Simulation summary

Within DD-r2SCAN, the S_O–v_Ga pair in beta-Ga₂O₃ in C2/m (on the Ga site with 4 O neighbours at a mean 1.84 Å and the O site with 3 Ga neighbours at a mean 1.87 Å, net spin 1 μB at charge 0 and 0 μB at charge -1) (remark: the same atoms are lower as another defect; the host also self-traps holes; from an extrapolated curve; such barriers missed their lab check, and real ones can be far lower) is found to have a classical capture barrier from the configuration-coordinate curves (hole capture at charge -1) of 1.89 eV.

Au_Al in cubic AlP was studied in r2SCAN with HSE06 band edges (remark: such peaks were too low in GaN), where its emission peak if radiative (electron capture at charge 0) equals 0.94 eV.

silver at a Σ5 coincidence-site-lattice symmetric tilt boundary in fcc Ir, (310) plane and [001] tilt axis (1.07 solute atoms per nm²) was studied in RPBE (remark: the same calculation in r2SCAN missed its lab check), where its segregation energy from its most stable site in bulk Ir (negative if bound) (most stable site) equals -1.01 eV.

Within rev-vdW-DF2, SiCl4 adsorbed on Si-terminated CoSi2(111) precovered with 3.4 (Cp) per nm² (1.49 nm² cell) (remark: the search may have missed a lower arrangement of the layer) is found to have a longest Cl-Si bond length within the adsorbate of 2.04 Å.

The band of the umbrella of CH3 bonded to C (3 modes per cell) at the reacting site after the step O-HfCl3* + tBuOH → O-HfCl2(OtBu)* + HCl (earlier: HfCl4 binds at O-H and loses Cl as HCl) on (101) surface of α-cristobalite SiO₂ with 4.9 Q³ silanols/nm² (1.6 nm² cell) was studied in PBEsol (remark: not checked against measurements; the product may have lower forms), where its infrared intensity (per cell, field normal to the surface) equals 20 km/mol.

A Ga atom (neighbours O at 1.83, 1.87 and 1.96 Å; H at 1.53 Å; nearest metal In at 3.04 Å; 1.53 Å from the defect) at an O vacancy holding two H (charge 0; as two H on metals; the missing O was bonded to 2 In and 2 Ga; nearest metals Ga at 1.8 Å, In at 2.3 Å, Ga at 2.5 Å, In at 2.6 Å and Ga at 3.5 Å) in a-InGaO (In:Ga = 3:1) was studied in LAK on r2SCAN geometries (remark: such values missed their lab check; a learned potential made the glass; the sign means little, as η is near 1), where its quadrupole coupling C_Q of ⁷¹Ga equals 25.2 MHz and its field-gradient asymmetry η equals 0.97.

Within r2SCAN, I bound to the Al vacancy in tetragonal Ti-Al compound TiAl₃ in I4/mmm (the lowest of the inequivalent Al sites, I next to 4 Ti and 8 Al) is found to have a shortest I-Ti distance of 2.83 Å, a shortest I-Al distance of 2.87 Å and a distance of I from the nearest ideal Al site (a vacated one) of 0.00 Å.

Within rev-vdW-DF2, the band of the scissor of NH2 bonded to two Mo (2 modes per cell) at the reacting site after the step N2H4 → NH2* + NH2* (N2H4 dissociates at its N-N bond) on pristine Mo(110) (1.1 nm² cell) (remark: such values missed their lab check in r2SCAN+rVV10; the product may have lower forms) is found to have a harmonic wavenumber (intensity-weighted mean) of 1487 cm-1.

Within r2SCAN on HSE06 geometries, C on N's site next to Zr on Al's site in wurtzite AlN in P63mc (charge +1, spin 1/2, about C3v symmetry, nucleus: Zr with 3 N at 2.04 Å and 1 C at 2.10 Å, part of the defect, 2.1 Å from the atom with the most spin) is found to have a quadrupole coupling eQVzz/h of ⁹¹Zr of -43.0 MHz and a net spin on the atom (in its Voronoi cell) of 0.137 electrons.

Within RPBE on rescaled r2SCAN geometries, a freestanding 0.43-nm-thick (101̄1)-oriented thin film of hexagonal tantalum silicide (TaSi₂) in P6₂22 (11 atomic layers, both faces Si-terminated and cut 0.67 Å above the next Si layer) (remark: functionals differ widely on its moments) is found to have a largest atomic magnetic moment of 0.26 μB, a lowest atomic magnetic moment (negative if opposed to the largest) of 0.00 μB and a net sum of the atomic magnetic moments (per 11-atom cell) of 0.38 μB.

TaCl5 adsorbed on bare bixbyite In2O3(111) (coverage 0.56 per nm², reacted: split into TaCl4 (on In and O) and Cl (on In), 1 Ta-Cl bond opened) was studied in RPBE-D3//r2SCAN+rVV10 (remark: not checked against measurements; other products may be lower), where its reactive adsorption energy from the gas (negative if exothermic) equals -2.87 eV.

The Ge_Zr–Mg_Zr pair in baddeleyite (ZrO₂) (charge -1, spin 1/2, about C1 symmetry, nucleus: Ge with 6 O at 1.85 to 2.04 Å, part of the defect, 1.85 Å from the atom with the most spin) was studied in DD-PBE0 on HSE06 geometries (remark: this charge is never the stable one; the isotropic part lacks core polarization), where its isotropic ⁷³Ge hyperfine coupling a equals 8.35 MHz and its axial ⁷³Ge hyperfine coupling b (A∥ = a + 2b) equals 0.22 MHz.

Within r2SCAN, an O atom (bonded to 4 In at 2.14 to 2.28 Å) in a-InZnO (In:Zn = 2:1) (defect-free, quenched sample 6) (remark: such values missed their lab check; a learned potential made the glass) is found to have a quadrupole coupling C_Q of ¹⁷O of -2.66 MHz and a field-gradient asymmetry η of 0.40.

Within r2SCAN, a freestanding 0.21-nm-thick (110)-oriented thin film of cubic Os-Al compound OsAl in Pm3̄m (1 atomic layer) (remark: not checked against measurements; the relaxation wasn't fully converged; magnetic here, unlike the bulk, perhaps spuriously) is found to have an excess energy over the bulk crystal (0 K) of 1.976 eV/atom and an excess energy per nominal surface area (0 K) of 2.49 J/m².

Within PBE0-D3(BJ)/SMD//B3LYP-D4, the aqueous oxidation of the Si-Si bond of SiH-Si under the dimer of a nine-atom cage cut from Si(100) and capped with H (a cluster model of silicon) by peracetic acid (3 further explicit waters, etchant at 1 mol/L, an alternative to the lowest path found, one-step oxidation) (remark: this method missed its lab check) is found to have a Gibbs energy barrier at 25 °C (largest rise from the reactants or any minimum reached first) of 100.0 kJ/mol.

Within r2SCAN, Be migration by the vacancy mechanism in NbN in P-6m2 (on Nb's site, paired with a vacancy of Nb) is found to have a Bader charge of Be (in the lowest state) of 1.72 e, a magnetic moment of Be (in the lowest state) of 0.05 μB, a relaxation volume (in the lowest state) of -7.4 Å³ and a shortest Be-N distance (in the lowest state) of 1.71 Å.

the reaction CH3CH2I* → CH2CH2I* + H* on Ru(0001) precovered with 2.9 PF3 per nm² (1.02 nm² cell) was studied in optB88-vdW//rev-vdW-DF2 (remark: the same calculation in rev-vdW-DF2 missed its lab check on clean surfaces' barriers), where its activation barrier from the adsorbed reactant equals 1.04 eV.

Within r2SCAN molecular dynamics, the recoil ejection of O from the surface of unterminated α-Al₂O₃(11̄02) (kick along the outward normal to the O atom, which has 4 O-Al bonds to the surface and lies 0.92 Å below the highest atom, 1.22 nm² cell at 0 K, one trajectory after a recoil of 13.66 eV) is found to have a magnetic moment within the O's atomic spheres (at 4.26 fs) of 0.00 μB, a magnetic moment within the O's atomic spheres (at 8.84 fs) of 0.00 μB, a magnetic moment within the O's atomic spheres (at 13.08 fs) of 0.00 μB, a magnetic moment within the O's atomic spheres (at 18.97 fs) of 0.44 μB, a magnetic moment within the O's atomic spheres (at 26 fs) of 0.96 μB and a magnetic moment within the O's atomic spheres (at 32.81 fs) of 1.01 μB.

Within r2SCAN, a Zn atom (bonded to 4 O; 3.86 Å from the defect) at an O vacancy holding one H (charge -1; as H on metal; the missing O was bonded to 4 Zn; nearest metals Zn at 1.8 Å, Zn at 1.8 Å, Zn at 2.0 Å, Zn at 2.1 Å and Zn at 2.9 Å) in amorphous In-Zn oxide (In:Zn = 1:2) (remark: such values missed their lab check; a learned potential made the glass; it may ionize in a larger cell; metals trap two of the electrons, and in HSE06 such forms are almost never as stable as charge +1) is found to have a quadrupole coupling C_Q of ⁶⁷Zn of 19.5 MHz and a field-gradient asymmetry η of 0.20.

Within r2SCAN, the Sr_Hf–Zr_Hf pair in monoclinic HfO₂ in P2₁/c (charge -2, atom: O with 1 Zr at 1.94 Å, 1 Hf at 2.04 Å and 1 Sr at 2.29 Å, 1.9 Å from the defect) is found to have a Bader charge of O (ground state) of -1.28 e and a change in the Bader charge of O (from the perfect crystal) of 0.01 e.

Within LC-ωPBE-D3(BJ)/SMD//B3LYP-D4, the aqueous oxidation of the Ge-H bond of GeH2(GeH3)-H (a cluster model of germanium) by peracetic acid with HF (3 further explicit waters, etchant at 1 mol/L, its parts already together, one-step oxidation) (remark: this method missed its lab check; the change with temperature is unreliable; B3LYP-D4 and ωB97M-V disagree, so the saddle may be misplaced; ωB97M-V's barriers for Ge and SiGe are far above those from measured etch rates) is found to have a log10 of the Eyring rate per bond in s⁻¹ (80 °C, 1 mol/L of preassociated etchant) of -10.3.

Within HSE06 on r2SCAN geometries, an O atom (bonded to 2 Ga and 1 Zn; 2.74 Å from the defect) at interstitial H (charge +1; as a hydroxyl; nearest metals Ga at 2.4 Å, Zn at 2.4 Å, Ga at 3.0 Å, Zn at 3.1 Å and Zn at 3.5 Å) in amorphous Ga-Zn oxide (Ga:Zn = 1:1) (remark: such values missed their lab check; a learned potential made the glass) is found to have a quadrupole coupling C_Q of ¹⁷O of 3.59 MHz.

Reacted TaF5 (split into F4Ta (on Si) and F (on Si)) on bare NiSi(010), in the setting Pnma, whose b is the shortest axis (coverage 0.89 per nm²) was studied in r2SCAN on r2SCAN+rVV10 geometries (remark: the thin slab distorts; the surface is metastable, as it has a lower form; other products may be lower), where its work function with the adsorbate equals 4.97 eV.

Si substituting for Hf at the 180° domain wall on (010) in ferroelectric orthorhombic (Pca2_1) Hf₀.₅Zr₀.₅O₂ (with the tetragonal pattern reversed and the polar layers in register, which is locally Pbca, cations ordered in planes that alternate along c, at +1% biaxial strain across the polar axis, charge 0, defect at (0, 0, 0) of the non-polar parent's cell, one defect per 53 Å² of wall, wall moving with oxygen crossing the cation plane) was studied in PBEsol on r2SCAN+rVV10 geometries (remark: not checked against measurements; a lower path may be missing), where its barrier for the wall to step through the defect (easier direction) equals 0.684 eV, its barrier for the wall to step through the defect (harder direction) equals 1.083 eV, its highest overall climb for the wall to pass the defect (easier direction) equals 1.254 eV and its highest overall climb for the wall to pass the defect (harder direction) equals 1.254 eV.

Within r2SCAN with a full core hole, an O atom (of a hydroxyl; neighbours Zn at 1.94 Å (which has 4 O), In at 2.06 Å (6 O); H at 0.999 Å; 1.0 Å from the defect) at interstitial H (charge +1; as a hydroxyl; nearest metals Zn at 2.3 Å, Zn at 2.5 Å, In at 2.6 Å, In at 2.9 Å and Zn at 2.9 Å) in a-InZnO (In:Zn = 1:3) (1 eV broadening, energy scale calibrated to ZnO's measured peak) (remark: such values missed their lab check; a learned potential made the glass; includes a lasting rearrangement of the glass) is found to have an onset of the O K-edge absorption (where the cross-section reaches 0.25 Mb) of 533.15 eV, a centroid of the O K-edge absorption (over 528 to 548 eV) of 539.62 eV and a peak energy of the O K-edge absorption (the only peak) of 538.9 eV.

An O atom (bonded to 3 Ga at 1.82 to 1.97 Å) in amorphous Ga-Zn oxide (Ga:Zn = 5:1) (defect-free, quenched sample 4) was studied in r2SCAN (remark: such values missed their lab check; a learned potential made the glass), where its quadrupole coupling C_Q of ¹⁷O equals 4.78 MHz and its field-gradient asymmetry η equals 0.75.

Within r2SCAN, an O atom (bonded to 2 In and 1 Ga; 2.54 Å from the defect) at interstitial H (charge +1; as a hydroxyl; nearest metals Ga at 2.5 Å, In at 2.6 Å, In at 2.6 Å, In at 2.9 Å and In at 3.1 Å) in a-In–Ga–Zn–O with cation ratio In:Ga:Zn = 5:1:3 (remark: not checked against measurements; a learned potential made the glass; without the cell's charged background, about 0.2 eV higher per unit of positive charge; with the core hole its sign may differ) is found to have an initial-state O 1s binding-energy shift (relative to its element's mean in the defect-free film) of 0.16 eV and an initial-state O 1s binding-energy shift (relative to the same atom without the defect) of 0.05 eV.

An ordered monolayer of the thiol C18H38S (R-SH → RS* + ½ H2, R = octadecyl) on clean cobalt (0001) surface (4.76 molecules per nm², 1 per cell) was studied in BEEF-vdW on rev-vdW-DF2 geometries (remark: not checked against measurements), where its reaction energy per molecule (from the uncoated surface and the gas, negative if favourable) equals -2.15 eV and its work function of the uncoated surface equals 5.13 eV.

an isolated Ir adatom at the B-type step (triangular microfacet) on Ag(111) was studied in PBEsol (remark: the same calculation in r2SCAN+rVV10 missed its lab check on barriers; the adatom is metastable, as it's lower once it enters or rearranges the surface; functionals disagree on its spin), where its hopping barrier on the upper terrace equals 0.102 eV, its hopping barrier along the step's foot equals 0.586 eV, its barrier for descending the step by a hop, from its upper edge equals 0.952 eV and its Ehrlich-Schwoebel barrier by a hop (descent saddle less terrace saddle) equals 0.850 eV.

a near-interfacial O vacancy in the am-Al₂O₃/ZnO(112̄0) heterostructure (2.3 Å into the ZnO from interface 1, at a site bonded to 4 Zn) was studied in HSE06 (remark: one site in one model; a metastable level; this method missed its lab check; includes rebonding), where its vertical level above valence band of ZnO (charge +1 to +2) equals 1.09 eV, its relaxation energy after the vertical transition (charge +1 to +2) equals 1.41 eV and its mass-weighted displacement ΔQ between the charge states (+2/+1) equals 7.6 amu^½ Å.

Within HSE06, Ga_Al in cubic indium aluminum phosphide (InAl₃P₄) in P4̄3m (an ordered alloy) is found to have an only stable charge of 0.00 e.

Li_Mg in MgAl₂O₄ spinel was studied in HSE06 (remark: the carriers may be the host's own; a charge may not be stable; the host's gap may be too narrow; not checked against measurements), where its transition level above valence band (+1/0) equals 0.37 eV.